Computed values

r²SCAN gives the Ti5Nb2(001) surface (space group C2/c) (13.4 Å thick layer) a γ_surf of 2.23 J/m².
BEEF-vdW gives Zr substituting for V in VCo3 (space group Pm-3m) (1 in 8) an average DOS within approximately ±0.4 eV of the Fermi level of 1.152 states/eV per atom.
PBEsol+SOC predicts that CuCrGeS4 (space group C2/m) has a highest spin magnetic moment among all atomic sites of 2.627 μB and a highest atom-resolved orbital moment m_L in absolute value of 0.021 μB.
vdW-DF3-opt1 gives the (101) surface of Na4SnSe4 (space group P-421c) (10.8 Å film) an ionisation energy of 4.87 eV.
HISS predicts that the YSeO3F(010) surface (space group P2_1/m) (14.0 Å thick layer) has an ionisation energy of 8.08 eV.
HSE06 gives Bi substituting for Sn in Hf3C2Sn (space group P63/mmc) (1 in 6) a substitution energy of 0.74 eV.
HSE06 gives the (100) surface of Zr4N5 (space group I4/m) (3.6 Å film) (remark: doubtful: it includes the strain energy of another functional's geometry) a γ_surf of 1.52 J/m².
r²SCAN predicts that ordered Mg0.5Zn0.5Se (space group I-42d) has an a-axis length of 5.816 Å and a cell length c of 11.55 Å.
GGA-PBEsol gives neutral V(Pt) in Pt2PdAu9 (space group P4/mmm) (24-site supercell, all Δμ = 0 relative to the elemental phases) an E_f of 0.36 eV.
r²SCAN gives MgB (space group R-3m) an a-axis length of 3.122 Å and a cell length c of 17.94 Å.
LDA gives Sc2Rh4ZnAgB (space group I4mm) a mean atomic volume of 13.9 Å³/atom.
optPBE-vdW gives the MgY2Sc(110) surface (space group P4/mmm) (7.4 Å thick layer) a γ_surf of 1.04 J/m².
LDA gives the SrY2F8(001) surface (space group C2) (10.3 Å thick layer) an electron affinity (EA) of 2.04 eV.
HSE06 gives KRb3Cu2Au2Cl4Br8 (space group P-4m2) (remark: doubtful: the cell and its end members may not have kept one structure) an energy relative to the composition-weighted average of Rb2CuAuCl2Br4 and K2CuAuCl2Br4 in their I4/mmm forms of 0.039 meV atom⁻¹.
r²SCAN gives BaCo2O3 (space group P2/m) a magnetization M of 0.35 μB/atom.
HSE06 predicts that the (11-20) surface of RbScTe2 (space group R-3m) (4.3 Å film) has an electron affinity (EA) of 2.57 eV.
SG4 predicts that Li substituting for Ga (5-fold site) in SrPtGa3 (space group C2/c) (1 in 18) (remark: doubtful: it includes the strain energy of another functional's geometry) has a substitution energy of 0.83 eV.
LDA+U predicts that Br(F) (next to 1 Ca and 2 V) in CaVF4 (space group I4_1md) (1 out of 16) has a theoretical widest gap in the density of states around E_F of 2.270 eV and a theoretical HOMO-LUMO gap of 2.270 eV.
r²SCAN predicts that In2GaAlTe4 (space group I-42m) has a formation energy of -0.41 eV per atom.
PET-OMat-S (machine-learned potential) gives In(Al) (site 3 of 4) in ordered Ga0.5Al0.5P (space group P3m1) (1 out of 16) a substitution energy of 0.94 eV.
SevenNet-l3i5 (machine-learned potential) gives the Hf3RhCo2(101) surface (space group P4/mmm) (11.9 Å thick layer) a γ_surf of 1.47 J/m².
GGA-PBEsol gives Ti3VC3 (space group Cmcm) an elastic-constant Debye temperature T_D of 779.0 K.
r²SCAN gives F(O) (3-fold site) in Na2CoSnO4 (space group P2/m) (1 out of 16) a net spin magnetic moment per cell of 11.06 μB and a highest spin magnetic moment among all atomic sites of 2.497 μB.
r²SCAN gives Ca(Nb) (5-fold site) in tetragonal Nb4N3 (1 out of 20) an average DOS within approximately ±0.4 eV of the Fermi level of 0.399 states/eV per atom.
r²SCAN+D3(BJ) gives a 2D sheet of Bi2Sb4Se4Te5 (space group Cm) (2 ML) a theoretical band-gap energy of 0.36 eV.
GGA-PBEsol predicts that a neutral Ga-on-In antisite (site 1 of 2) in In2GaAl5N8 (space group Cm) (32-atom cell, from the pure elements) has an E_f of -1.46 eV.
r²SCAN predicts that Ba4Mg2AsO5 (space group P1) (two solute atoms far from each other) has a shortest As–As distance of 2.506 Å.
r²SCAN predicts that neutral V(O) (site 1 of 3) in WTi3O8 (space group C2/m) (36 atoms per supercell) has an average DOS within approximately ±0.4 eV of the Fermi level of 0.310 states/eV per atom, a spin polarisation near the Fermi level of 24.20 %, a net spin magnetic moment per cell of 1.964 μB and a highest spin magnetic moment among all atomic sites of 0.458 μB.
MS1 gives Hf3ZrTi2Ni2 (space group I4mm) (remark: doubtful: it includes the strain energy of another functional's geometry) a formation energy of -0.19 eV per atom.
mBEEF gives the Sc3NiCu2(010) surface (space group Cmmm) (13.4 Å thick layer) an average DOS within approximately ±0.2 eV of the Fermi level of 0.797 states/eV per atom.
GGA-PBEsol gives HfTi5N5 (space group P-1) an average DOS within approximately ±0.4 eV of the Fermi level of 0.464 states/eV per atom.
HSE06 gives neutral In(As) (next to 4 Al) in InGa2Al3As6 (space group Pmm2) (24 atoms per supercell) a theoretical HOMO-LUMO gap of 0.000 eV.